Simulation summary

Crystal; System; Functional; Remark; Free-surface segregation energy from a substitutional site in bulk Mo (negative if bound) (solute at its most stable site on either fracture surface) [eV]
Sn at the Σ13 (431)[-111] symmetric tilt grain boundary in bcc Mo; one solute atom per 1.01 nm²; r2SCAN; not checked against measurements; -2.72